Calculated properties

bare monoclinic HfO2(-111), Ta atom (in C8H24N4Ta; bonded to 4 N, and to 2 O of the surface) of the adsorbed product of the step Ta(NMe2)5 → Ta(NMe2)4* + NMe2*, coverage 0.76 per nm²
functional: HSE06 ΔSCF on r2SCAN+rVV10 geometries
remark: not checked against measurements; the product may have lower forms; less sure, as electrons probably drifted into a level that the hole pulls down; less sure for a transition metal in a compound
Ta 4f7/2 core-level binding-energy shift relative to Ta with 5 N neighbours in gaseous PDMAT: 1.51 eV

GaAs, Zr at the Ga position (Zr_Ga), charge 0, spin 1/2, about D2 symmetry, nucleus: Ga with 4 As at 2.44 to 2.46 Å, 4.06 Å from the atom with the most spin, mean of 4 alike
functional: PBEsol on HSE06 geometries
local spin population from Voronoi analysis: 0.018 electrons

cubic ScAl (space group Pm3̄m), vacancy-assisted Ag migration, Sc-site species + V_Sc pair, chemical-potential range cut off by elemental precipitation or spontaneous vacancies, stability against other compounds not imposed
functional: r2SCAN
remark: this method missed its lab check; the whole cell distorts, so it may depend on the cell's size; an upper bound; diffusion in real samples may be far faster
E_a for diffusion, equilibrium c_v, Sc-rich: 2.78 eV
E_a for diffusion, equilibrium c_v, Al-rich: 1.79 eV

clean (001) surface of anatase TiO₂, etch step *TiCl3 + HCl(g) → *TiCl3-Cl + H (on 1 Cl) (HCl splitting its H-Cl bond; once the site has reacted with 3 HCl), 1.28 nm² slab cell
functional: ωB97M-V//r2SCAN+rVV10
remark: not checked against measurements; other bonds change too; the product isn't quite the equation's; the surface is metastable, as it has a lower form
energy of reaction, separated reactants to product: -0.71 eV

dimerized Si(100)-(2×1) slab with one Si–NH₂ and one Si–H bond per dimer (all Si–NH₂ on the same side of the row), band of the symmetric Si-C stretch of CH3 bonded to Si (one mode per cell) at the reacting site after the step N-H* + SiMe3(NMe2) → N-SiMe3* + HNMe2, 1.2 nm² per periodic cell
functional: r2SCAN+rVV10
remark: not checked against measurements; the product may have lower forms
infrared intensity I_⊥ (per cell, field perpendicular to the surface plane): 6.7 km/mol

amorphous 2:1:2 indium-gallium-zinc oxide, O atom (of a hydroxyl; neighbours Zn at 2.04 Å (which has 5 O), Zn at 2.08 Å (4 O), In at 2.26 Å (5 O); H at 0.989 Å; 0.99 Å from the defect) at interstitial H (charge -1; as a hydroxyl; nearest metals Zn at 2.4 Å, Zn at 2.5 Å, In at 2.7 Å, In at 2.9 Å and In at 3.0 Å)
functional: r2SCAN
remark: such values missed their lab check; a learned potential made the glass; it may ionize in a larger cell; metals trap two of the electrons, and in HSE06 such forms are almost never as stable as charge +1; includes a lasting rearrangement of the glass
¹⁷O quadrupolar coupling constant C_Q: -4.06 MHz
quadrupole asymmetry parameter η: 0.44

tetragonal NbAl₃ (space group I4/mmm), vacancy-assisted Ag migration, Al-site species + V_Al pair, chemical-potential range cut off by elemental precipitation or spontaneous vacancies, stability against other compounds not imposed
functional: r2SCAN
remark: this method missed its lab check; diffusion in real samples may be far faster
E_a for diffusion, equilibrium c_v, Nb-rich: 3.45 eV
E_a for diffusion, equilibrium c_v, Al-rich: 4.10 eV

amorphous In-Ga-Zn oxide (In:Ga:Zn = 2:1:3), O atom (bonded to 1 In, 1 Ga and 2 Zn; 2.85 Å from the defect) at an O vacancy holding two H (charge 0; as two H on metals; the missing O was bonded to 2 In and 2 Zn; nearest metals In at 2.2 Å, In at 2.2 Å, Zn at 2.4 Å, Zn at 3.1 Å and Zn at 3.1 Å)
functional: r2SCAN
remark: such values missed their lab check; a learned potential made the glass
¹⁷O quadrupolar coupling constant C_Q: -2.34 MHz
quadrupole asymmetry parameter η: 0.86

GaN, pair made of Al at the Ga position and Li at the Ga position (Al_Ga–Li_Ga), charge 0, spin 1, about C1 symmetry, nucleus: N with 3 Ga at 1.95 Å and 1 Li at 2.32 Å, with the most spin, mean of 2 alike
functional: r2SCAN on HSE06 geometries
remark: in a test radical the isotropic part was over 25% off the all-electron value
isotropic hyperfine parameter A_iso of ¹⁴N: 22.4 MHz
nitrogen-14 anisotropic hyperfine parameter (A∥ − a)/2: 15.5 MHz

bare hexagonal La₂O₃(0001), ordered monolayer of the sulfonic acid C18H38O3S (R-SO3H → RSO3* + H*, R = octadecyl, H* on a surface anion), 3.74 molecules/nm², 2 per cell
functional: r2SCAN+rVV10 on rev-vdW-DF2 geometries
remark: this kind of calculation missed its lab check; such changes were mostly too negative; includes a rearrangement of the surface
work function change upon coating (vacuum level shift, no band bending): -0.20 eV

amorphous Ga-Zn-O with Ga:Zn = 1:1, O atom (bonded to 2 Ga and 1 Zn; 3.71 Å from the defect) at interstitial H (charge -1; as a hydroxyl; nearest metals Zn at 2.2 Å, Zn at 2.3 Å, Ga at 2.4 Å, Ga at 2.5 Å and Zn at 2.6 Å)
functional: r2SCAN
remark: such values missed their lab check; a learned potential made the glass; metals trap two of the electrons; includes a lasting rearrangement of the glass
¹⁷O quadrupolar coupling constant C_Q: 6.19 MHz
quadrupole asymmetry parameter η: 0.40

cubic Ge (space group Fd3̄m), carbon on the germanium site at the undissociated screw dislocation, Burgers vector 1/2⟨110⟩, line along ⟨110⟩, core structure: glide set, reconstructed with a double period, one defect per 16.1 Å of line
functional: HSE06 on r2SCAN geometries
remark: the same calculation in r2SCAN missed its lab check in Si; an electronic state is unsure
binding energy to the dislocation in charge state 0 (positive = attractive): 0.28 eV

RuCl₂(CO)₃(ads) on CO-precovered Ru(0001) with a CO areal density of 7.9 × 10^14 cm⁻², slab cell with a surface area of 1.02 nm²
functional: rev-vdW-DF2
adsorbate net charge from Bader charge analysis: -0.81 e
change in surface work function after adsorption: -0.14 eV
highest harmonic wavenumber of the adsorbate: 2058 cm⁻¹

NH₂NH on Ir(211) in the presence of preadsorbed acac (1.6 ligands/nm²), 1.82 nm² cell, acac: acetylacetonate
functional: RPBE//rev-vdW-DF2
remark: the same calculation in rev-vdW-DF2 missed its lab check on clean surfaces; the layer rearranges into a higher form than its reference, and a lower one may exist; the layer has a lower arrangement that the search missed; the search may have missed a lower arrangement of the layer; the clean surface's cell may differ in width
weakening of adsorption relative to the clean surface (positive if weaker): -0.26 eV

the aqueous conversion of [Fe(C10H12N2O8)]²⁻ (octahedral, quintet, ligand bound by 2 amine N and 4 carboxyl O) to [Fe(C10H12N2O8)(H2O)]²⁻ (octahedral, quintet, ligand bound by 2 amine N and 3 carboxyl O), balanced by liquid water; ligand, in any protonation state: ethylenediaminetetraacetate
functional: ωB97M-V/SMD//B3LYP-D4 with 12 explicit outer waters and a learned potential's vibrations
remark: not checked against measurements; unsure by about 10 kJ/mol
standard-state Gibbs free energy change (25 °C): 14.0 kJ mol⁻¹

a single Co adatom on Nb(100)
functional: transition-state theory on RPBE with r2SCAN+rVV10's prefactor
remark: the same calculation in r2SCAN+rVV10 missed its lab check on barriers; the prefactor is assumed, and may be tenfold off
exchange rate per path with a surface atom at 25 °C: 1.1e-11 s⁻¹
exchange rate per path with a surface atom at 100 °C: 5.8e-07 s⁻¹
exchange rate per path with a surface atom at 250 °C: 0.14 s⁻¹
exchange rate per path with a surface atom at 400 °C: 130 s⁻¹

Ge–Ge bond oxidation in Ge(OH)F₂-GeH₃ (a germanium cluster model) by H₂O₂ in aqueous solution, microsolvated by 3 additional H2O, c(etchant) = 1 mol/L, oxidation in multiple steps
functional: ωB97M-V/SMD//B3LYP-D4
remark: this method missed its lab check; B3LYP-D4 and ωB97M-V disagree, so the saddle may be misplaced; a lower path may exist; ωB97M-V's barriers for Ge and SiGe are far above those from measured etch rates
Gibbs energy of activation at 25 °C taken as the largest increase from the reactants or any preceding minimum: 111.1 kJ mol⁻¹
decadic logarithm of the Eyring–Polanyi rate per bond in s⁻¹ at 25 °C with etchant at 1 mol dm⁻³: -6.7
log k_2 (Eyring, per bond, k_2 in M⁻¹ s⁻¹, 25 °C, infinite dilution): -6.7

amorphous In-Zn-O with In:Zn = 1:5, O atom (bonded to 1 In and 3 Zn; 2.87 Å from the defect) at two interstitial H from a split H2 (charge 0; as one H on metal and a hydroxyl; the metals nearest to either H are Zn at 1.7 Å, Zn at 1.7 Å, Zn at 2.3 Å, Zn at 2.4 Å and Zn at 2.6 Å)
functional: LAK on r2SCAN geometries
remark: such values missed their lab check; a learned potential made the glass
¹⁷O quadrupolar coupling constant C_Q: 2.12 MHz

β-Si₃N₄(0001) with 6.0 NH₂/nm² and 6.0 NH/nm², band of the free N-H stretch of hydrogen-bonded NH2 bonded to Si (one mode per cell) at the reacting site after the step N-HfCl2(NH2)* + NH3 → N-HfCl(NH2)2* + HCl (earlier: HfCl4 binds at N-H and loses Cl as HCl, then NH3 replaces the grafted group's Cl with NH2, releasing HCl), 1.5 nm² per periodic cell
functional: PBEsol
remark: such values missed their lab check in r2SCAN+rVV10; the product may have lower forms
wave number (harmonic): 3472 cm⁻¹

Ti2N (space group P42/mnm), La on Ti's site, rich limits set by the pure elements or spontaneous vacancies, ignoring other compounds
functional: r2SCAN
remark: not checked against measurements
solution energy of La under Ti-rich conditions, relative to bulk La: 4.42 eV
solution energy of La under N-rich conditions, relative to bulk La: 2.22 eV

gaseous MoO(CH3C(O)O)Cl3
functional: ωB97X-D3(BJ)
permanent electric dipole moment (μ): 2.63 D

gaseous RhBr(CO)2, name: bromodicarbonylrhodium
functional: binary-encounter-Bethe (BEB) theory on G0W0 levels//ωB97X-D3(BJ)
remark: not checked against measurements
total ionization cross section at an incident electron energy of 70 eV: 15.9 Å²
total ionization cross section at an incident electron energy of 100 eV: 15.7 Å²
total ionization cross section at an incident electron energy of 200 eV: 12.8 Å²
total ionization cross section at an incident electron energy of 500 eV: 7.75 Å²
total ionization cross section at an incident electron energy of 1000 eV: 4.75 Å²

the reaction SiH2I2* → SiHI2* + H* on Si-terminated TaSi2(10-12) precovered with 7.9 CH3O per nm², 1.53 nm² cell
functional: RPBE//rev-vdW-DF2
remark: the surface itself rearranges; the layer rearranges into a lower form than its reference; an adsorbed state may be short-lived; it may split as it lands; the layer has a lower arrangement that the search missed; counts from the reactant's rearranged layer; the top may be too high, as its layer is in a higher form than the reactant's; the search may have missed a lower arrangement of the layer; may include a further rebuilding of the surface; the reactant is unbound in this method, so this means little
forward barrier E_a,fwd, referenced to the adsorbed reactant: 2.74 eV

cubic RuAl (space group Pm3̄m), decohesion between adjacent (311) planes, fracture surfaces ending in Ru and Al layers respectively, originally 0.45 Å apart
functional: r2SCAN
remark: r2SCAN probably overstates the clean faces' magnetism
traction at a rigid opening displacement of 1.4 Å: 23.0 GPa
traction at a rigid opening displacement of 1.9 Å: 13.6 GPa
traction at a rigid opening displacement of 2.6 Å: 5.89 GPa
traction at a rigid opening displacement of 3.6 Å: 1.68 GPa

bare W(110) surface, Ti atom (bonded to 4 Cl, and to 4 W of the surface) of intact adsorbed TiCl4, adsorption density 0.88 nm⁻²
functional: r2SCAN ΔSCF on r2SCAN+rVV10 geometries
remark: its lab check passed, but had no case like this; its calibration, in a metal, may not carry over; at best metastable, as a reacted form is lower; less sure for a transition metal in a compound
Ti 2p3/2 binding energy (referenced to the Fermi level, calibrated to one measured line): 454.43 eV

transition state of the gas-phase ligand metathesis of RhHCl₂ with SiH₄ yielding RhH₂Cl and SiH₃Cl, along the triplet reaction coordinate
functional: ωB97X-D3(BJ)
unsigned imaginary frequency ν_i: 338 cm⁻¹
r(Rh–Si) for the extra bond linking the two reactants: 2.41 Å
Rh-Si MBO (additional reactant–reactant bond): 0.53
r(Rh–H) for the extra bond linking the two reactants: 1.94 Å
Rh-H MBO (additional reactant–reactant bond): 0.25
sum of Hirshfeld atomic charges Σq over the fragment from reactant 1: -0.05 e

OH⁻-induced Si–Si cleavage of SiH(SiH₃)₂-SiH₃ in water (cluster model for Si), no additional explicit waters, 1 M etchant, associative pathway
functional: r2SCAN-D4/SMD//B3LYP-D4
remark: this method missed its lab check; with so few waters the barrier may be far off
Gibbs energy of activation at 25 °C taken as the largest increase from the reactants or any preceding minimum: 28.2 kJ mol⁻¹
decadic logarithm of the Eyring–Polanyi rate per bond in s⁻¹ at 25 °C with etchant at 1 mol dm⁻³: 7.9

cleavage of CH₃I* into CH₃* + I* on a D0₂₃ ZrAl₃(110) slab terminated by Al
functional: r2SCAN+rVV10//rev-vdW-DF2
remark: the same calculation in rev-vdW-DF2 missed its lab check
forward barrier E_a,fwd, referenced to the adsorbed reactant: 0.53 eV
E_TS relative to the gas-phase reactant: 0.01 eV

GaAlSb2 (space group P-4m2), Cl on Sb's site, an ordered alloy
functional: HSE06
remark: spin-orbit coupling matters here, and is left out; a charge may not be stable
(-/0) defect level above the top of the valence band: 1.07 eV
(-/0) defect level below the bottom of the conduction band: 0.02 eV

H_i near the SiO₂/4H-SiC(112̄0) interface, 6.8 Å from interface 1 inside 4H-SiC, 1 C + 1 Si bonds in charge state +1, 4 Si bonds in charge state -1
functional: HSE06
remark: one site in one model; its depth differs with its charge; this method missed its lab check
+1/-1 CTL referenced to the 4H-SiC VBM: 1.82 eV
ε(+1/-1) relative to the conduction band minimum of 4H-SiC, measured downward: 1.32 eV
trap energy E_T − E_V for the +1/-1 transition, with respect to the a-SiO₂ valence band: 4.20 eV
(+1/-1) charge transition level below the CBM of amorphous SiO₂: 3.27 eV

AlN(10-10), with one NH2 on each top Al and one H on each top N, band of the wag of NH2 bonded to Al (mixed with the bend of NH bonded to Al and Mo; the lower in wavenumber of 2 such; one mode per cell) at the reacting site after the step N-H* + MoO2Cl2 → N-MoO2Cl* + HCl, 0.9 nm² cell
functional: r2SCAN+rVV10
remark: the product may have lower forms; less sure, as it couples to atoms that were held
wave number (harmonic): 591 cm⁻¹

a-InGaZnO₄ with OH coverage of 6.9 nm⁻², Ta atom (in C12H29N3Ta; bonded to 3 N, and to 2 O of the surface) of the adsorbed product of the step O-H* + Ta(NtBu)(NEt2)3 → O-Ta(NtBu)(NEt2)2* + HNEt2, adsorption density 0.86 nm⁻²
functional: r2SCAN ΔSCF on r2SCAN+rVV10 geometries
remark: its lab check passed, but had no case like this; one small patch, and a learned potential made the glass; the surface is metastable, as it has a lower form; its calibration, in a metal, may not carry over; the product may have lower forms; less sure for a transition metal in a compound
Ta 4f7/2 binding energy (referenced to the vacuum level of the adsorbate-free surface, calibrated to one measured line): 28.96 eV